Simulation summary

Au(100) (Fm-3m) deposited on PdS(001) (P4_2/m)
functional: r²SCAN+rVV10 with HSE06 band edges
remark: this method failed a lab check: a barrier's change between two metals on one substrate
n-type barrier height: -0.06 eV
p-type barrier height: 0.94 eV

NdZn(110) (Pm-3m) deposited on InAs(110) (F-43m)
functional: r²SCAN+rVV10 with HSE06 band edges
remark: this method failed a lab check: a barrier's change between two metals on one substrate; 4f levels left out
n-type barrier height: -0.58 eV
p-type barrier height: 0.87 eV